- the reaction Ru(CH3C(CH)C(CH2)CH3)(CO)3* → Ru(CO)3* + CH3C(CH)C(CH2)CH3* on Ru(10-11): optB88-vdW//rev-vdW-DF2 (remark: the same calculation in rev-vdW-DF2 missed its lab check) activation energy from the adsorbed reactant 0.30 eV
- the reaction CH2CO* → CH2C* + O* on Mo(110): RPBE//rev-vdW-DF2 activation energy from the adsorbed reactant 0.54 eV, transition-state energy relative to the gas-phase reactant -1.31 eV
- Al(CH3)Cl2(ads) → AlCl2(ads) + CH3(ads) on mixed-terminated (Al/Ni) NiAl(110): RPBE//rev-vdW-DF2 activation energy from the adsorbed reactant 0.75 eV, transition-state energy relative to the gas-phase reactant 0.12 eV
- H2O(a) → OH(a) + H(a) on the Ir(111) surface with a preadsorbed fluorine density of 13.6 atoms/nm², 1.03 nm² cell: r²SCAN+rVV10//rev-vdW-DF2 (remark: the same calculation in rev-vdW-DF2 missed its lab check on clean surfaces' barriers) activation energy from the adsorbed reactant 2.12 eV, reverse activation energy relative to the separately adsorbed products 0.70 eV, TS energy shift, covered minus clean surface, gas-referenced -0.36 eV
- cyclo[CH(SiI2)CHCHCHCH](ads) → C5H5(ads) + SiI2(ads) over Si-terminated NbSi2 (10-12): rev-vdW-DF2 (remark: this method missed its lab check; a bond is so stretched that an adsorbate may be little more than its pieces; further bonds break past the saddle) activation energy from the adsorbed reactant 1.13 eV
- bond scission of adsorbed CCN that gives C2* and N* on rhodium (211): rev-vdW-DF2 (remark: this method missed its lab check) activation energy from the adsorbed reactant 1.53 eV